TlGeSbCl6 (#149) / r²SCAN / formation enthalpy: -0.98 eV per atom